First-principles data

When Mn at the coincidence interface of Mo(110) with Si-terminated 3C-SiC(111) (substituting on the most compressed Mo site, one solute atom per 0.84 nm², matched at 6:5 surface cells, rotated by 19.5°, SiC strained by 2.3% and 0.2%) is calculated with r²SCAN (remark: not checked against measurements; an idealized interface, with no sites tried inside the SiC), the energy of the segregated solute minus that of the solute on a substitutional site in bulk Mo is 0.01 eV.

When the gas-phase dissociative ionization e⁻ + TaF4(OSiMe3) → TaF3(OSiMe3)⁺ + F + 2 e⁻ is calculated with PBE0-D3(BJ)//ωB97X-D3(BJ) (remark: not checked against measurements), the thermodynamic threshold energy at 0 K is 12.24 eV.

When gaseous SnH(NH2) (name: amidohydridotin) is calculated with ωB97M-V//ωB97X-D3(BJ), the Sn 5p AO contribution to the excess-electron MO (optimized anion) is 91 %, the N 2p AO contribution to the excess-electron MO (optimized anion) is 6 % and the r.m.s. radius of the attached electron's orbital in the geometry-optimised anion is 2.3 Å.

When near-interfacial V_O in an amorphous HfO₂/In₃GaZn₂O₈ bilayer, both layers amorphous (1.4 Å into the amorphous HfO2 from interface 2, total charge 0, reaction: the O vacancy + H2 → 2 H on its cations) is calculated with r²SCAN (remark: one path at one site in one model; the H2 is bound to the site; the start is hardly a minimum; not checked against measurements), the EIS − E(site⁰) − E(H₂, gas) is 1.04 eV.

When a Si dangling bond (backed by three Si) near the interface of HfO2/SiO2 on Si(001) (0.4 Å into the Si from interface 1, the upper (001) face of Si against SiO2, total charge 0, reaction: Si-H → bare Si + H in a nearby bond) is calculated with r²SCAN (remark: one path at one site in one model; the products have a lower arrangement; the same calculation in HSE06 missed its lab check), the barrier height for the reverse reaction is 0.66 eV and the reaction energy is 1.76 eV.

We ran PBE0-D3(BJ)//ωB97X-D3(BJ) on the gas-phase dissociative electron attachment e⁻ + BF2Cl → BF2 + Cl⁻ (remark: not checked against measurements) and found that its thermodynamic threshold energy at 0 K is 1.64 eV.

When the detachment of the N,N'-dimethylacetamidinate ligand from Al(Me-amd)I* to form AlI* + Me-amd* on Al₃Sc(111) with a mixed Al–Sc top layer (Me-amd: N,N'-dimethylacetamidinate) is calculated with harmonic transition-state theory on RPBE//rev-vdW-DF2 (remark: DFT didn't follow the whole path), the log10 of the forward rate coefficient in s⁻¹ at 200 °C is 2.9, the log10 of the forward rate coefficient in s⁻¹ at 300 °C is 4.2, the log10 of the forward rate coefficient in s⁻¹ at 400 °C is 5.2 and the log10 of the reverse rate constant in s⁻¹ at 300 °C, per site at unit coverages is 11.8.

When SiH₃(NiPr₂) adsorbed at the bare (101̄0) facet of AlN (molecular adsorbate, areal density 1.08 nm⁻²) is calculated with r2SCAN+rVV10 (remark: at best metastable, as a reacted form is lower in r2SCAN+rVV10), the surface preparation energy (distortion to the adsorption geometry) is 0.30 eV, the E(adsorbate in adsorbed geometry) − E(relaxed free adsorbate) is 0.65 eV, the interaction energy of adsorbate and substrate frozen in their adsorbed geometries is -2.57 eV and the adsorption energy contribution from nonlocal vdW correlation is -0.66 eV.

We ran RPBE//r2SCAN+rVV10 on the removal of one surface atom as SiH4(g) on rearranged form of bare C54-TiSi2(001), after adsorbing 7.7 H per nm² (simulation cell with a 1.57 nm² cross-section parallel to the surface) (remark: not checked against measurements; a rebuilt layer, which a real surface needn't reach; an upper bound) and found that its energy cost of removal at the easiest site found, with any ligands abstracted from the surface is 0.88 eV.

We ran LC-ωPBE-D3(BJ)/SMD//B3LYP-D4 on the aqueous cleavage of the Mo-O bond of MoO2(OH)-OMoO2OH (a cluster model of MoO3) by NH3 (3 further explicit waters, etchant at 1 mol/L, a path on which the metal first binds the new group) (remark: this method missed its lab check; the vibrations don't confirm a saddle; includes the metal's uptake of water; the metal may hold too few waters; forms with a further bridge, which can be much lower, were left out) and found that its G(TS2) − G(separated reactants) for the Mo–O bond-breaking step at 25 °C is 7.4 kJ mol⁻¹.

We ran r2SCAN on rescaled PBEsol geometries on a freestanding [111]-oriented nanowire, 0.56 nm in diameter, of cubic Co (space group Fm3̄m) (14 atoms in one repeat length) (remark: a lower magnetic state may have been missed) and found that its N(EF) is 0.808 states/(eV atom).

We ran rev-vdW-DF2//r2SCAN+rVV10 on the reaction 1/2 Cl2(g) → Cl(surface) on Ag(111) + 6.9 Cl/nm² (adsorbed on the bare surface) (simulation cell with a 0.86 nm² cross-section parallel to the surface) (remark: r2SCAN+rVV10 missed its lab check) and found that its integral reaction energy at this coverage, averaged from zero coverage is -1.50 eV and its coverage-averaged reaction energy, 4.6 nm⁻² → this coverage is -1.15 eV.

When a free pair of neutral neon and tellurium atoms (b = 0 trajectory on the lowest electronic state found, as a function of relative translational energy) is calculated with scalar-relativistic LDA (remark: not checked against measurements), the distance of closest approach at 1000 eV is 0.501 Å and the distance of closest approach at 3000 eV is 0.3327 Å.

We ran PBEsol on r2SCAN+rVV10 geometries on a slab model of the orthorhombic Pca21 HfO₂ (001) surface (free-standing, 4 cation layers) (P along [001], double-sided H₂O adsorption (2 per face) with 1 H⁺ removed at P+ and re-adsorbed at P−, all per 26 Å² cell) (remark: not checked against measurements; sensitive to the arrangement of H) and found that its difference in vacuum energy level, positively poled face minus negatively poled face is 0.52 eV.

We ran LDA on a perovskite SrTiO₃ supercell of 4 formula units with 1 Ti replaced by Zn and another 2 by Nb (0 K clamped monodomain response, lowest-energy atomic arrangement found, zero-stress geometry in P1, axes apc ≤ bpc ≤ cpc) (remark: the same calculation in r2SCAN+rVV10 missed its lab check; a very soft mode makes the permittivity uncertain along one axis; the cell is polar, so this may be a frozen ferroelectric's response; omits the quantum motion that keeps real SrTiO3 non-polar) and found that its isotropic average of the static dielectric tensor is 191, its εs along a is 298, its static relative permittivity along the b axis is 100 and its static dielectric constant along c is 174.

We ran PBEsol with a finer k-mesh on r2SCAN+rVV10 geometries on a wurtzite AlN(0001) capacitor with short-circuited Ag(110) electrodes (single-domain film of 8 cation layers, abrupt interfaces, fcc-Ag coherently strained to the film) (remark: the same calculation in r2SCAN+rVV10 missed its lab check; the electrode is strained by up to 7.0%; an electrode reconstructed; includes any change in the interface's bonding) and found that its switching-induced shift of the electron injection barrier (P away from minus toward the electrode) is 1.29 eV.

When a Ga atom (bonded to 4 O; 3.28 Å from the defect) at interstitial H (charge +1; as a hydroxyl; nearest metals Ga at 2.4 Å, In at 2.7 Å, Ga at 3.3 Å, Zn at 3.5 Å and Ga at 3.7 Å) in a-InGaZnO₄ at a low density of 4.75 g/cm³ is calculated with LAK on r2SCAN geometries (remark: such values missed their lab check; a learned potential made the glass), the ⁷¹Ga quadrupole coupling constant (C_Q) is -8.6 MHz.

We ran transition-state theory on r2SCAN-D4//PBE0-D3(BJ) on the gas-phase reaction Ga(OtBu)3 + H2O → Ga(OH)(OtBu)2 + tBuOH (remark: not checked against measurements; the saddle lies below the separated products; the reactants first form a complex; the barrier from the reactants' complex may be much higher; at the collision or kT/h limit) and found that its decadic logarithm of the rate per molecule (s⁻¹) at T = 200 °C with 100 Pa of the co-reactant is 7.0.

When a silicon-on-indium substitution adjacent to interstitial oxygen in c-In₂O₃ (charge +2, spin 1/2, on the In site with 6 O at a mean 2.19 Å, about C1 symmetry, nucleus: In with 6 O at 2.11 to 2.21 Å, 2.6 Å from the atom with the most spin) is calculated with r2SCAN on HSE06 geometries, the e²Qq/h of ¹¹⁵In is -111 MHz and the ∫(ρ↑ − ρ↓) dV over the atom's Voronoi cell is -0.002 electrons.

When orthorhombic LuNiGe (space group Pnma) (r2SCAN-optimized geometry with lattice parameters b < a < c) is calculated with LAK, the average Fermi velocity is 4.84 ×10⁵ m/s.

We ran transition-state theory on optB88-vdW//r2SCAN+rVV10 on the reaction Ru(EtCp)2 → Ru(EtCp)* + EtCp* (Ru(EtCp)2 = bis(ethylcyclopentadienyl)ruthenium) at a full inhibitor layer of butanal (bound by butanal → C4H7O* + ½ H2; 5.9 per nm²), less one molecule per cell, on bare Mo(110) (1.54 nm² cell, gas at 10 Pa) (remark: not checked against measurements; from a constrained structure, not a true saddle; the final products' energy is unknown; the inhibitors move aside, over an unknown barrier; with estimated vibrations) and found that its log₁₀ of the net reaction rate per surface site (s⁻¹) at 150 °C, side reactions ignored is -72.8, its log₁₀ of the net reaction rate per surface site (s⁻¹) at 250 °C, side reactions ignored is -59.2 and its log₁₀ of the net reaction rate per surface site (s⁻¹) at 350 °C, side reactions ignored is -49.9.

We ran r2SCAN-D4//ωB97X-D3(BJ) on the gas-phase dissociative ionization e⁻ + SiCl2(PMe3) → SiCl2 + PMe3⁺ + 2 e⁻ (remark: not checked against measurements) and found that its thermodynamic threshold energy at 0 K is 8.74 eV.

We ran HISS on O at an interstitial site in amorphous Ga-Zn oxide (Ga:Zn = 1:1 at. ratio) (site with a peroxide configuration at q = 0, one O bonded to two Zn (1.96, 1.98 Å), the other to Ga (1.91 Å) and Zn (2.17 Å), EF at the CBM, referenced to ½O₂) (remark: a learned potential made the glass; not checked against measurements, and a related check on crystals missed; a single hole may be bound too weakly; one site in one model) and found that its E_f (q = -1) is -0.36 eV.

We ran ωB97M-V//r2SCAN+rVV10 on the reaction Zr(acac)3* + F* + Hacac(g) → Zr(acac)4* + HF(g) at a top Zr atom (originally bonded to 6 F) on β-ZrF4(-111) (1.80 nm² cell) (remark: not checked against measurements; a state may be metastable) and found that its ligand uptake energy (negative = exothermic) is 0.28 eV.